Y3SnAs4 (space group Pm-3m) by DFT (LDA) => electronic DOS in a window of about ±0.4 eV centered on the Fermi energy 0.268 states/eV per atom, Voigt–Reuss–Hill shear modulus 44.47 GPa, E_VRH 113.3 GPa, frequency of the highest optical mode at Γ in the computed cell 207.1 cm⁻¹, mixing energy relative to SnAs and YAs in the Fm-3m structure 86.66 meV/atom, Poisson's ratio νH in the Hill approximation 0.274
trigonal NbTiAl10 (space group P312) by DFT (r2SCAN) => ρ(300 K) 64.9 uOhm cm
tetragonal ZrIr2As2 (space group I4/mmm) by MACE-MPA-0 (machine-learned potential) (remark: doubtful: it relaxed to a cell whose proportions differ from the given one's by over 8%) => V/N 17.2 Å³/atom
Cs2MoO2S2 (space group C2/c) by DFT (r2SCAN) => computed bandgap energy 2.59 eV
BiSc3S2Te4 (space group R3m) by DFT (LDA) => ΔEf -1.13 eV/atom
rhombohedral Cd7S2Se2Te3 (space group R3m) by DFT (r2SCAN) => V/N 30.4 Å³/atom
rhombohedral Nb4W (space group R-3m) by PET-OMat-S (machine-learned potential) => V/N 17.8 Å³/atom
AgAl2O3Cl (space group Cm) by HSE12 => average electron effective mass 0.41 m_e
monoclinic CoSbS4 (space group C2/m) by r2SCAN+rVV10 => ⟨d⟩ from the Sb site to its 6 NNs 2.510 Å
rhombohedral RbNa4AuP2 (space group R-3m) by hybrid DFT (HSE06) (remark: without LO-TO splitting) => highest Γ-point phonon frequency 311 cm⁻¹
tetragonal BaAuIn3 (space group I4mm), (110) plane strained biaxially by -1% by DFT (PBEsol) => electronic DOS in a window of about ±0.2 eV centered on the Fermi energy 0.399 states/eV per atom, E(ε) − E(0) 1.426 meV/atom, average in-plane stress (tensile positive) -0.896 GPa
rhombohedral ordered GeS1.75Te0.25 (space group R3m) by optB88-vdW => electronic DOS in a window of about ±0.4 eV centered on the Fermi energy 0.295 states/eV per atom
orthorhombic cesium lead iodide (space group Cmcm) by SG4 => computed bandgap energy 2.36 eV
orthorhombic CaMg2CdO4 (space group Cmmm) by vdW-DF2 => computed lowest direct band-gap energy E_dir 2.636 eV
hexagonal Ba2SrCl6 (space group P-62m) by PBE0-1/3+SOC => V/N 27.8 Å³/atom
cubic NaSrHgBi (space group F-43m) by DFT (LDA) => ΔEf -0.67 eV/atom
orthorhombic LaInZnSn (space group Pmmm) by hybrid DFT (HSE06) (remark: doubtful: it includes the strain energy of another functional's geometry) => ΔEf -0.51 eV/atom
monoclinic ordered Si0.75Ge0.25O2 (space group C2) by DFT (PBEsol) => transverse acoustic velocity vT in polycrystalline form 3.524 km s⁻¹, elastic Debye temperature θD 458.9 K
monoclinic In3NPAs (space group Cm) by optB86b-vdW => computed bandgap energy 0.00 eV
HgZn4SSe4 (space group R3m), -1% biaxial strain in the (10-10) plane by CAM-B3LYP => computed lowest direct band-gap energy E_dir 3.666 eV, E(ε) − E(0) 1.752 meV/atom, average in-plane stress (tensile positive) -1.190 GPa
hexagonal lead telluride (space group P6_3/mmc), +1.6% uniaxial deformation along [11-20] by GAM => lowest optical phonon frequency at Γ (imaginary shown as negative) -55.91 cm⁻¹
orthorhombic ZrNbB4 (space group Immm) by DFT (PBEsol) => computed bandgap energy 0.00 eV
monoclinic CsMgAuSeS (space group C2/m) by DFT (PBEsol) => average electron effective mass 0.39 m_e
tetragonal TiCo2Al2 (space group I4/mmm), P = 6 GPa by DFT (r2SCAN) => computed bandgap energy 0.00 eV
orthorhombic ordered Sn0.4Si0.6 (space group Imm2), cell parameters taken from Ge2Si3 by hybrid DFT (HSE06) => computed bandgap energy 0.00 eV
monoclinic InGaSb2Se2Te4 (space group Pm) by vdW-DF3-opt1 (remark: doubtful: it includes the strain energy of another functional's geometry) => ΔEf -0.19 eV/atom
BiTlF6 (space group R-3), +2.4% biaxial strain in the (10-10) plane by DFT (r2SCAN) => V/N 17.8 Å³/atom
tetragonal SrNiZnAl2 (space group I4mm) by DFT (PBEsol) => electronic DOS in a window of about ±0.2 eV centered on the Fermi energy 0.617 states/eV per atom
orthorhombic Ga5AlP4Sb2 (space group Pmm2), under biaxial strain of +1.5% in the (001) plane, other dimensions fixed by DFT (PBEsol) => computed lowest direct band-gap energy E_dir 0.313 eV
orthorhombic V3B4 (space group Immm) by DFT (r2SCAN) => electronic DOS in a window of about ±0.2 eV centered on the Fermi energy 0.383 states/eV per atom
HfPb3O8 (space group Immm) by PET-MAD-S 1.6 (machine-learned potential) => V/N 13.7 Å³/atom
tetragonal Cs2Na2SeTe (space group P4mm) by r2SCAN+D3(BJ) => ΔEf -1.29 eV/atom